1. Im-3m Li(100) on P213 RuGe(100): r²SCAN+rVV10 shortest distance across 2.46 Å, interface dipole -1.62 eV
2. Li3N(10-10) deposited on GaAs(111)B, coincidence cell 2: r²SCAN+rVV10 with HSE06 band edges valence offset (film less substrate) -0.760 eV, conduction offset (film less substrate) -0.0593 eV
3. Co2Si(100)/AlP(110): r²SCAN+rVV10 (remark: this method failed a lab check: work of separation) work of separation 3.16 J/m²
4. Mg(10-10)/Zr2Ni(110): r²SCAN+rVV10 work of separation 2.48 J/m², shortest distance across 2.59 Å, contact potential 0.106 eV
5. SnF3(100) deposited on BiOF(001): r²SCAN+rVV10 with HSE06 band edges valence offset (film less substrate) 0.456 eV, conduction offset (film less substrate) 0.224 eV
6. GaAs (gallium arsenide), (110)-oriented surface: r²SCAN+rVV10 ionization potential 5.2 eV [observed: ionisation energy = 5.4 eV (single crystal, (110) face, cleaved surface, photoelectric yield spectra)]
7. Mg(0001)/CaTiO3(001): r²SCAN+rVV10 (remark: this method failed a lab check: work of separation) work of separation 1.03 J/m²
8. BAs(110) deposited on MgSb2O6(101): r²SCAN+rVV10 with HSE06 band edges valence offset (film less substrate) 2.33 eV, conduction offset (film less substrate) 0.811 eV
9. Mo3Ga(110)/CuAlSe2(101): r²SCAN+rVV10 (remark: this method failed a lab check: work of separation) work of separation 2.57 J/m²
10. ThRh3(110)/Ru(0001), coincidence cell 2: r²SCAN+rVV10 work of separation 4.51 J/m², shortest distance across 2.48 Å, contact potential -0.889 eV
11. PtSeS on Mo0.5W0.5S2: r²SCAN+rVV10 with HSE06 band edges (remark: this method failed a lab check: barrier for holes) hole barrier from the lower sheet into the upper 0.649 eV
12. bilayer SbPO4: r²SCAN+rVV10 (remark: this method failed a lab check: normal stiffness) normal stiffness 116 GPa/nm
13. Gd3Ga5O12(110)/CsICl2(10-11): r²SCAN+rVV10 work of separation 1.14 J/m², shortest distance across 1.95 Å, interface dipole -1.36 eV
14. orthorhombic In4Co2Sc5 [Pbam]: r2SCAN formation energy -0.5 eV/atom
15. Ba5Nb4O15(0001)/Si(111): r²SCAN+rVV10 shortest distance across 3.16 Å
16. VS4(11-1) deposited on CsO(011): r²SCAN+rVV10 with HSE06 band edges valence offset (film less substrate) -0.608 eV, conduction offset (film less substrate) -2.28 eV